First-principles data

Formula & Symmetry & Method & Largest lasting moment of a d shell in the paramagnet [μB] & Largest instantaneous moment of a d shell [μB] \\
\hline
MnOBr & Pmmn & PBEsol+DMFT & 3.918 & 3.998 \\